Calculated properties

When the reaction O-[C3H9Si]* + Hf(OtBu)4 → O-Hf(OtBu)3* + [C3H9Si]OtBu (Hf(OtBu)4 = tetrakis(tert-butoxo)hafnium) at a full inhibitor layer of (dimethylamino)trimethylsilane (bound by SiMe3(NMe2) + H* → SiC3H9* + C2H7N; 2.5 per nm²), less one molecule per cell, on amorphous HfO2 surface with an OH density of 6.7 nm⁻² (1.19 nm² supercell) is calculated with r2SCAN+rVV10 (remark: an unconfirmed saddle; one patch of a glass that a learned potential made), the QTAIM charge of the reacting Si atom at the transition state is 2.98 e and the QTAIM charge of the reacting Hf atom at the transition state is 2.67 e.
We ran r2SCAN + Boltzmann transport with a constant mean free path on tetragonal Sr2Cu6P5 [I4/mmm, No. 139] (DFT-r2SCAN optimised crystal structure) (remark: this method missed its lab check) and found that its Hall carrier density at 295 K from the absolute value of the average Hall coefficient is 0.528 ×10²² cm⁻³ and its Hall mobility μH at 295 K per nanometer of mean free path is 3.87 cm2/V·s.
When Hf(NMe2)4 adsorbed on fluorinated anatase TiO2(101), with 5.2 terminal F and 5.2 bridging F per nm² (not dissociated, surface concentration 0.86E14 cm-2) is calculated with r2SCAN+rVV10 (remark: the gap nearly closes, so it's sensitive to the cell and method; at best metastable, as a reacted form is lower in r2SCAN+rVV10), the shortest Hf-F bond length between adsorbate and surface is 2.16 Å, the largest-magnitude change in Hf-N bond length on adsorption (signed) is 0.111 Å, the largest-magnitude change in C-N bond length on adsorption (signed) is -0.010 Å and the largest-magnitude change in C-H bond length on adsorption (signed) is 0.010 Å.
When the reaction HfCp(NMe2)3 → Hf(C5H5)(NMe2)2* + NMe2* (HfCp(NMe2)3 = (cyclopentadienyl)tris(dimethylamido)hafnium) at a full inhibitor layer of HCOOH (bound by HCOOH → CHO2* + ½ H2; 6.7 per nm²), less one molecule per cell, on bare Cu(111) (1.48 nm² cell, gas at 10 Pa) is calculated with transition-state theory on r2SCAN+rVV10 (remark: not checked against measurements; the inhibitors move aside, over an unknown barrier; with estimated vibrations), the log10 of the forward prefactor in s⁻¹ at 250 °C, with the adsorbed state as the initial state is 10.2 and the common logarithm of the forward reaction rate coefficient (per second, from the adsorbed state) at 250 °C is 3.8.
When Cu in place of one Nb atom 2.2 Å below the Nb(110) surface is calculated with r2SCAN+rVV10 on rescaled rev-vdW-DF2 geometries (remark: the same calculation in rev-vdW-DF2 missed its lab check on pure metals), the ΔE_sub (Cu from Cu(s), Nb to Nb(s)) is 0.79 eV and the E_segr from a like site at 4.6 Å depth to this site (negative if exothermic) is 0.38 eV.
We ran r²SCAN on a Ga monovacancy paired with H in an interstitial position (V_{Ga}–H_{i}) in GaN (charge -1, C1 but nearly Cs symmetry, local vibrational mode: the 2nd highest of 4, a bend or wag of H across its bond to N) and found that its proportion of the vibrational mode's kinetic energy localised on the hydrogen of the defect is 0.92, its modal KE fraction (N neighbour, 1.03 Å from defect H) is 0.07 and its angle of the mode eigenvector to the crystallographic c axis at the defect's hydrogen atom is 60 deg.
We ran harmonic transition-state theory on rev-vdW-DF2 on the bond-breaking step that turns adsorbed CH3NCH into adsorbed CH2NCH plus hydrogen adatom on Al/Ir-terminated IrAl(110) (remark: this method missed its lab check on barriers) and found that its log10(kf/s⁻¹) at 200 °C is 2.3, its log10(kf/s⁻¹) at 300 °C is 4.0, its log10(kf/s⁻¹) at 400 °C is 5.2 and its log10(k_rev/s⁻¹) at 300 °C, per site at unit coverages is 6.0.
When an O atom (bonded to 1 Ga and 2 Zn; 3.33 Å from the defect) at an O vacancy holding one H (charge +1; as H on metal; the missing O was bonded to 1 In and 2 Ga; nearest metals In at 1.9 Å, Ga at 2.4 Å, Ga at 2.7 Å, Zn at 3.2 Å and Zn at 3.3 Å) in amorphous mixed oxide of indium, gallium and zinc in the atomic proportions 2:1:1 is calculated with r²SCAN (remark: not checked against measurements; a learned potential made the glass; without the cell's charged background, about 0.2 eV higher per unit of positive charge; with the core hole its sign may differ), the initial-state O 1s core-level shift (CLS) from the mean O binding energy in the defect-free film is -0.52 eV and the change in the atom's initial-state O 1s binding energy on introducing the defect is 0.01 eV.
We ran LAK on r2SCAN geometries on an O atom (bonded to 2 In, 1 Ga and 1 Zn; 3.43 Å from the defect) at interstitial H (charge -1; as a hydroxyl; nearest metals In at 2.5 Å, In at 2.5 Å, In at 2.8 Å, Zn at 2.8 Å and In at 3.0 Å) in amorphous InGaZnO4 quenched at 270 K/ps (remark: such values missed their lab check; a learned potential made the glass; metals trap two of the electrons, and in HSE06 such forms are almost never as stable as charge +1) and found that its ¹⁷O C_Q is -2.91 MHz.
We ran transition-state theory on PBE0-D3(BJ) on the gas-phase reaction PdCp(allyl) + NH3 → PdCp(NH2) + propene (remark: not checked against measurements; the saddle lies below the separated products; a ground state's spin is unsure; the barrier from the reactants' complex may be much higher) and found that its lg(k′/s⁻¹) at 200 °C and 100 Pa coreactant partial pressure, pseudo-first-order is -7.7, its lg(k′/s⁻¹) at 300 °C and 100 Pa coreactant partial pressure, pseudo-first-order is -5.8 and its lg(k′/s⁻¹) at 400 °C and 100 Pa coreactant partial pressure, pseudo-first-order is -4.6.
When a C atom (in CH3Ga; bonded to 3 H and Ga) of reacted GaMe3 (split into CH3Ga (on Co) and 2 × CH3 (on Co)) on bare Co(0001) (coverage 1.19 per nm²) is calculated with r2SCAN+rVV10 (remark: other products may be lower), the d_C-H is 1.09 Å, the d_C-Ga is 1.95 Å and the height h above the top non-H atom of the adsorbate-free slab is 3.9 Å.
When ZrBe2 [P6/mmm] (r2SCAN structure) is calculated with r²SCAN (remark: the lattice has imaginary phonons at 295 K in one or more functionals), the (ρ₀λ)_a, constant mean free path is 12.4 ×10⁻¹⁶ Ω m², the (ρ₀λ)_c, constant mean free path is 6.80 ×10⁻¹⁶ Ω m² and the constant-mean-free-path ρλ (harmonic mean over the three principal axes) is 9.74 ×10⁻¹⁶ Ω m².
When a substitutional Sb atom (SbAg) in cubic Ag [Fm-3m, No. 225] is calculated with r2SCAN + defect scattering theory, the specific residual resistivity (dilute limit) is 7.15 μΩ cm per at.%.
We ran rev-vdW-DF2 on decomposition of adsorbed CCHCHCHCC to adsorbed CCHCHCHC and adsorbed atomic carbon on the Ru(0001) surface (remark: this method missed its lab check) and found that its ETS − EIS, with the adsorbed reactant as initial state is 0.91 eV.
When the reaction Mo((CH3)3CN)* → MoN* + CH3C(CH3)CH3* on Mo/N-terminated β-Mo2N(001) is calculated with harmonic transition-state theory on r2SCAN+rVV10//rev-vdW-DF2 (remark: the same calculation in rev-vdW-DF2 missed its lab check on barriers; the barrier may be too low, as DFT didn't follow the whole path), the log10(k_rev/s⁻¹) at 300 °C, per site at unit coverages is -1.5.
We ran transition-state theory on r2SCAN+rVV10 on the reaction Si3H8(g) + H* → SiH3* + Si2H6(g) (exchange with a surface group; the molecule's Si atom gives one of its own H atoms to the leaving group, and takes the surface's) at a surface Ge atom next to Ge on H-terminated Si(001)-(2×1) (2.36 nm² surface cell) (remark: not checked against measurements) and found that its common logarithm of the barrier-crossing frequency per free site, in s⁻¹, from the gas at 1 Torr and 400 °C is -9.9, its common logarithm of the barrier-crossing frequency per free site, in s⁻¹, from the gas at 1 Torr and 600 °C is -7.2, its common logarithm of the barrier-crossing frequency per free site, in s⁻¹, from the gas at 1 Torr and 800 °C is -5.5, its common logarithm of the barrier-crossing frequency per free site, in s⁻¹, from the gas at 1 Torr and 1000 °C is -4.2, its log10 of the surface reaction rate constant in s⁻¹, starting from the adsorbed state, at 400 °C is -0.8 and its log10 of the surface reaction rate constant in s⁻¹, starting from the adsorbed state, at 600 °C is 2.4.
We ran scalar-relativistic PBE0 on the He–Be pair (neutral atoms, isolated) (lowest-lying state found, measured from the free-atom dissociation limit) (remark: not checked against measurements) and found that its potential energy of interaction with the atoms 0.05 Å apart is 1801.7 eV, its potential energy of interaction with the atoms 0.07 Å apart is 1173.6 eV, its potential energy of interaction with the atoms 0.1 Å apart is 724.3 eV, its potential energy of interaction with the atoms 0.125 Å apart is 527.9 eV, its potential energy of interaction with the atoms 0.15 Å apart is 404.0 eV and its potential energy of interaction with the atoms 0.2 Å apart is 260.4 eV.
When the gas-phase reaction SiCl3(NHiPr) → SiHCl3 + HN=CMe2 is calculated with ωB97M(2)//PBE0-D3(BJ) (remark: not checked against measurements), the enthalpy of reaction at 298 K is 157.8 kJ mol⁻¹.
When the gas-phase reaction Sb(OMe)3 + H2O → Sb(OH)(OMe)2 + MeOH is calculated with transition-state theory on ωB97M(2)//PBE0-D3(BJ) (remark: not checked against measurements; the barrier from the reactants' complex may be much higher), the lg(k′/s⁻¹) at 200 °C and 100 Pa coreactant partial pressure, pseudo-first-order is -2.8, the lg(k′/s⁻¹) at 300 °C and 100 Pa coreactant partial pressure, pseudo-first-order is -2.0 and the lg(k′/s⁻¹) at 400 °C and 100 Pa coreactant partial pressure, pseudo-first-order is -1.4.
We ran PBEsol ΔSCF on r2SCAN+rVV10 geometries on a Cl atom (in Cl2HSi; bonded to Si; one of 2 alike) of reacted SiHCl3 (split into Cl2HSi (on Si) and Cl (on Si)) on bare Si(100) p(2×2) surface with tilted dimers (coverage 0.85 × 10¹⁴ cm⁻²) (remark: not checked against measurements; other products may be lower) and found that its Cl 2p3/2 binding energy minus that of Cl bonded to Si in gaseous SiHCl3 is -1.87 eV.
When a Ga atom (bonded to 4 O; 3.03 Å from the defect) at an O vacancy (charge +2; the missing O was bonded to 2 Ga and 2 Zn; nearest metals Zn at 2.4 Å, Ga at 2.4 Å, Zn at 2.5 Å, Ga at 3.0 Å and Zn at 3.1 Å) in amorphous In-Ga-Zn oxide (In:Ga:Zn = 1:3:6) is calculated with HSE06 on r2SCAN geometries (remark: such values missed their lab check; a learned potential made the glass), the C_Q(⁷¹Ga) is 21.0 MHz.
We ran LC-ωPBE + transition-state theory with a kT/h prefactor on Si dangling-bond defect of the Si_2O≡Si type near the interface of Al2O3 on Si(001) (0.6 Å into the Si from interface 1, the upper (001) face of Si against Al2O3, total charge 0, reaction: Si• + NH3 → Si-NH2 + H) (remark: one path at one site in one model; the bonds that change differ from those named; the released atom ends up bonded, not free; not checked against measurements) and found that its base-10 logarithm of the reverse rate constant (s⁻¹) including zero-point energy at 125 °C is 7.7 and its base-10 logarithm of the reverse rate constant (s⁻¹) including zero-point energy at 400 °C is 10.1.
We ran r2SCAN with HSE06 band edges on a H-for-N substitution (HN) in β-Si3N4 [P63/m, No. 176] (at the 2c position, 3 × Si at ⟨d⟩ = 1.73 Å) (remark: the host's gap may be too narrow) and found that its (0/+2) level relative to the valence band maximum is 2.11 eV, its (0/+2) level's depth below the conduction band minimum is 3.66 eV, its (-2/0) level relative to the valence band maximum is 4.46 eV and its (-2/0) level's depth below the conduction band minimum is 1.31 eV.
When one Ni adatom on pristine θ-TaN(0001) with Ta termination is calculated with r2SCAN+rVV10 (remark: this method missed its lab check on barriers; the program warned about an electronic state; the slab's magnetism may be an artefact), the Ea for hopping along the fast-diffusion direction is 0.274 eV.